| Formula | Space group | System | Method | Remark | Density of states within about 0.2 eV of the Fermi energy [states/eV per atom] |
|---|---|---|---|---|---|
| Al2TaTiC4 | C2/m | (010) facet, d_slab = 6.2 Å | PBEsol | - | 0.194 |
| Ga2HfY2 | P4/mbm | - | HSE12s | doubtful | 0.455 |
| GaPd2Sc | P63/mmc | - | PBEsol | - | 0.629 |
| W3Ti | R-3m | (0001) facet, d_slab = 3.7 Å | r2SCAN | doubtful | 0.846 |